First-principles data

[DFT (LDA)] In4B4N4As3P (P3m1) (remark: doubtful: it includes the strain energy of another functional's geometry): energy of mixing from InBNP and InBNAs in the P3m1 structure = 0.112 meV/atom